Computed values

With DFT (PBEsol), we obtain for Si3CGe2 in I-4m2 an energy of formation of 0.36 eV per atom.

Calculations on AlN (aluminum nitride) with TPSS (remark: doubtful: it includes the strain energy of another functional's geometry) yield an energy of formation of -1.49 eV per atom. Measurements on it find a formation enthalpy of -318 kJ/mol (298.15 K).

Calculations on As2FeAlO6 in #160 with LAK (remark: doubtful: it includes the strain energy of another functional's geometry) yield an energy of formation of -1.88 eV per atom.

Calculations on Mg3SSeTe in #156 with DFT (r2SCAN) (remark: doubtful: it includes the strain energy of another functional's geometry) yield an energy of formation of -1.35 eV per atom.

Calculations on InSr3N3 in #176 with PW91 yield an energy of formation of -0.76 eV per atom.

Calculations on TiZr2N3 in #71 with MACE-MPA-0 (machine-learned potential) yield an energy of formation of -1.70 eV per atom.

With DFT (PBE), we obtain for HfTiS2Se2 in Cm (remark: doubtful: it includes the strain energy of another functional's geometry) an energy of formation of -1.30 eV per atom.

Calculations on NiCo4Hf5 in #123 with RPBE (remark: doubtful: it includes the strain energy of another functional's geometry) yield an energy of formation of -0.34 eV per atom.